Ba<sub>3</sub>CaSn<sub>2</sub>O<sub>9</sub> (P-3m1, no. 164), (10-10) biaxial strain, ε = -3% by PBEsol -> electronic density of states near the Fermi level (within about 0.4 eV) 0.796 states/eV per atom, strain energy per atom 15.82 meV atom⁻¹, avg. in-plane stress (+ = tension) -5.501 GPa
CsCoBr<sub>3</sub> (Pm-3m, no. 221) by PBEsol (remark: not the ground state) -> bulk modulus B 31 GPa
Pt<sub>4</sub>Co<sub>4</sub>Al (I4/mmm, no. 139) by r2SCAN -> electronic density of states near the Fermi level (within about 0.2 eV) 0.535 states/eV per atom, spin polarisation near the Fermi level -51.71 %, polycrystalline shear modulus in the Voigt-Reuss-Hill approximation 90.89 GPa, polycrystalline Young's modulus (Hill) 238.0 GPa, C<sub>11</sub> 344.8 GPa, C<sub>12</sub> 100.2 GPa
La<sub>2</sub>Ni<sub>2</sub>SnSiN<sub>2</sub> (P4mm, no. 99) by PBEsol+DMFT -> largest local d moment surviving at long times in the paramagnet 0.083 μB, maximum instantaneous local moment of a d shell 0.969 μB, effective mass enhancement 1.184
Te2SeSO8 (Cm), -1.6% uniaxial strain along [100] by MACE-MPA-0 (machine-learned potential) -> mean atomic volume 16.2 A^3/atom
V<sub>3</sub>Mo<sub>5</sub> (Im-3m, no. 229) by PBEsol -> lowest optical phonon frequency at Γ (imaginary shown as negative) 188.0 cm-1
MnAu<sub>5</sub> (Pmmn, no. 59), FM ordering by SCAN -> magnetization M 0.75 μB per atom
CaZrNi2Sb2 (R3m) by r2SCAN -> unit cell dimension a 4.379 Å, lattice parameter c 22.07 Å, crystallographic density D<sub>x</sub> 6.688 g/cm^3, mean NN distance 2.603 Å
Y<sub>2</sub>ScZn<sub>6</sub>Al<sub>6</sub> (Fmmm, no. 69), +2.4% axial strain in the [001] direction by r2SCAN -> longest Y bond length in the first coordination shell 3.400 Å, average transverse strain -0.618 %
CoPd<sub>2</sub> (Immm, no. 71), (001) biaxial strain, ε = +1.5% by MS-B86bl -> electronic density of states near the Fermi level (within about 0.2 eV) 0.567 states/eV per atom, Fermi velocity averaged over the Fermi surface 5.192 10⁵ m/s, spin polarisation near the Fermi level -48.55 %, maximum atom-resolved spin moment 2.188 μB
Ag<sub>2</sub>SnBi (P3m1, no. 156) by r2SCAN -> heat of formation 0.11 eV/atom
alpha-PbO2-type stannic oxide by HSE06 -> electron effective mass m* 0.21 m₀ [expt.: SnO2 (P42/mnm): electron mass 0.3 m_e (density-of-states)]
sodium cyanide (NaCN) (Cc, no. 9), 0.5 GPa by DD-r2SCANH -> theoretical smallest direct gap 9.689 eV
lanthanum gallium oxide (LaGaO<sub>3</sub>) (Imma, no. 74) by PBEsol -> Debye temperature derived from elastic moduli 465.1 K
Cd<sub>2</sub>SnSiAs<sub>4</sub> (Aem2, no. 39) by HSE06 (remark: doubtful: it includes the strain energy of another functional's geometry) -> total energy with respect to the I-4-ordered phase 25.76 meV atom⁻¹
CsSnSbBr6 (P312) by TM (remark: doubtful) -> hole conductivity effective mass (directional harmonic mean) 7.521 m₀
AgInS<sub>2</sub>O<sub>8</sub> (C2/m, no. 12) by revTPSS -> 50th-percentile optical transition energy 10.86 eV
VFeCoNi (Pmmm, no. 47) by PBEsol (remark: doubtful) -> magnetization M 0.44 μB per atom
Co<sub>2</sub>LiSi (Fm-3m, no. 225), at the lattice parameters of Co<sub>2</sub>FeSi by PBEsol+SOC -> electronic density of states near the Fermi level (within about 0.2 eV) 0.727 states/eV per atom, maximum atom-resolved spin moment 0.000 μB
TaNbCo<sub>4</sub> (P-3m1, no. 164) by r2SCAN (remark: doubtful: two programs disagree under PBEsol) -> magnetization M 1.18 μB per atom
CaSn<sub>2</sub>S<sub>3</sub> (P-3m1, no. 164) by LDA -> polycrystalline shear modulus in the Voigt-Reuss-Hill approximation 35.71 GPa, polycrystalline Young's modulus (Hill) 90.83 GPa, C<sub>11</sub> 109.0 GPa, C<sub>12</sub> 35.59 GPa, C<sub>13</sub> 51.91 GPa
In<sub>7</sub>Te (Fm-3m, no. 225), -0.75% axial strain in the [110] direction by HSE06 (remark: doubtful: the k-mesh, or the interpolation on it, may be too coarse) -> mean atomic volume 28.2 A^3/atom
zinc(II) oxide (ZnO) (P3m1, no. 156), uniaxial strain ∥ [11-20]: +2.4%, transverse dimensions constant by LDA -> hole conductivity effective mass (directional harmonic mean) 0.472 m₀ [expt.: unstrained ZnO (wurtzite, P63mc): hole mass 0.59 m_e]
TlGaF<sub>6</sub> (R-3, no. 148), (0001) biaxial strain, ε = +3% by HSE06 -> theoretical smallest direct gap 4.858 eV, strain energy per atom 0.768 meV atom⁻¹, avg. in-plane stress (+ = tension) 0.710 GPa
Ta<sub>4</sub>IrCu<sub>3</sub> (Pmmm, no. 47), +0.75% axial strain in the [010] direction by HSE06 -> theoretical bandgap energy 0.00 eV
Mg<sub>2</sub>AlBiO<sub>6</sub> (R3, no. 146) by MACE-MPA-0 (machine-learned potential) -> mean atomic volume 11.1 A^3/atom
half-Heusler MnPtSn by LDA -> theoretical bandgap energy 0.00 eV
HfZrSbP (P-6m2, no. 187) by r2SCAN -> C<sub>33</sub> 213.2 GPa, C<sub>44</sub> 115.6 GPa, Poisson's ratio from the Hill-averaged bulk and shear moduli 0.250, aggregate compressional wave velocity V<sub>P</sub> 5.163 km/s, transverse elastic wave velocity in the polycrystal 2.979 km/s, Debye temperature derived from elastic moduli 357.4 K
monoclinic ordered Rb0.25Li0.75GaH (Pm, #6) by PBEsol -> heat of formation -0.19 eV/atom
WNb<sub>2</sub>Cr<sub>2</sub>N<sub>5</sub> (Imm2, no. 44) by TASK -> electronic density of states near the Fermi level (within about 0.2 eV) 0.357 states/eV per atom, spin polarisation near the Fermi level -2.99 %, maximum atom-resolved spin moment 3.069 μB
C<sub>6</sub>H<sub>2</sub>F<sub>2</sub>N<sub>2</sub>O (P2<sub>1</sub>2<sub>1</sub>2<sub>1</sub>, no. 19) by DD-r2SCANH -> theoretical smallest direct gap 5.028 eV
tetragonal UFe2Ge2 (I4/mmm) by PBEsol -> theoretical bandgap energy 0.00 eV [expt.: band gap 0 eV (ThCr2Si2 type, a metal, no gap)]